Computed values

## monoclinic Sr2Ca3Si2N6 in C2/m
r2SCAN results
net moment: 0.00 μB per atom

## tetragonal Mg2AlO2N in I4/mmm
r2SCAN results
shear modulus: 163 GPa
Young's modulus: 383 GPa

## rhombohedral YSiTe3 in R-3
r2SCAN results
bulk modulus: 16 GPa

## (001)-oriented monoclinic Ga5IrSi3O15 surface in P2_1/m
r2SCAN results
surface energy: 0.62 J/m²

## Sn7Ge24MoTe32 in R3m, (10-11) surface
r2SCAN+rVV10 results
surface energy: 0.37 J/m²

## cubic VRh4Zn3 in Im-3m
r2SCAN results
volume: 13.3 Å³ per atom

## trigonal Ba6Ge14Si9TeO54 in P3
HSE06 results
calculated band gap: 3.55 eV

## (110)-oriented tetragonal Ta2NbW6Os surface in P4/mmm
r2SCAN results
surface energy: 3.20 J/m²

## CaTe2O7 in Imma
r2SCAN results
density: 4.85 g/cm³
energy above competing phases: 72 meV/atom
cohesive energy: 4.13 eV/atom

## cubic Ag2TeO4 in Fd-3m
r2SCAN results
bulk modulus: 86 GPa

## hexagonal Hf3GeN2 in P6_3/mmc
r2SCAN results
calculated band gap: 0.00 eV

## B2AsP in Cmmm
HSE06 results
calculated least direct gap: 1.87 eV

## orthorhombic HgZn2Be2S5 in Cmc2_1
HSE06 results
calculated band gap: 3.37 eV

## tetragonal YTiSiH in P4/nmm
r2SCAN results
density: 4.36 g/cm³
cohesive energy: 4.73 eV/atom
states at Fermi level: 0.28 per eV per atom

## Mo3Sb2O12 in Pbcn
HSE06 results
calculated band gap: 3.79 eV

## tetragonal BaNdON in P4/nmm
r2SCAN results
remark: 4f moments left out
net moment: 0.00 μB per atom

## (110)-oriented orthorhombic Al7As3P2S3 surface in Pmc2_1
r2SCAN+rVV10 results
surface energy: 0.79 J/m²

## orthorhombic Li3Ti3Nb5Co8Si8 in Amm2
r2SCAN results
energy of formation: -0.60 eV per atom

## (100)-oriented monoclinic NaCaPbBiMn6O16 surface in Pm
r2SCAN+U+rVV10 results
surface energy: 0.47 J/m²

## rhombohedral Pt5Hg4Bi4 in R-3m
r2SCAN results
density: 14.32 g/cm³
energy above competing phases: 82 meV/atom
cohesive energy: 3.18 eV/atom
states at Fermi level: 0.44 per eV per atom

## monoclinic Ga3RhO6 in P2_1/c
r2SCAN results
bulk modulus: 181 GPa

## (001)-oriented monoclinic In36GaBi35O surface in Cm
r2SCAN results
remark: on the first side of (001), O next to Ga, H to Ga and O
barrier to splitting adsorbed H2O in r2SCAN: 0.31 eV
transition-state energy for splitting H2O in r2SCAN: -0.18 eV

## VO2 in P21/c
HSE06 results
calculated least direct gap: 2.17 eV
density: 4.19 g/cm³
energy above competing phases: 6 meV/atom
experiment: density 4.65 g/cm³ (monoclinic, X-ray density)

## L12 HfPt3 in Pm-3m, (221) surface
r2SCAN results
work function: 4.62 eV

## Cs4Zn3As2S2 in Cccm
HSE06+D3 results
calculated band gap: 2.36 eV

## tetragonal RbCuZnTe2 in I-4m2
r2SCAN+rVV10 results
energy of formation: -0.64 eV per atom

## rhombohedral LiAgSc2Se2S2 in R-3m
HSE06 results
energy of formation: -1.59 eV per atom

## (10-14)-oriented rhombohedral BeGeO3 surface in R-3c
r2SCAN results
surface energy: 1.16 J/m²

## cubic PdGa2 in Im-3m
r2SCAN results
volume: 16.5 Å³ per atom

## (20-1)-oriented monoclinic Be2B2PN5 surface in C2
r2SCAN results
ionization potential: 5.69 eV

## In3GaO6 in Ia-3
HSE06 results
calculated least direct gap: 2.87 eV
calculated band gap with spin-orbit coupling: 2.79 eV
density: 6.94 g/cm³
energy above competing phases: 45 meV/atom

## AgRu2O4 in Pnma
r2SCAN results
net moment: 0.00 μB per atom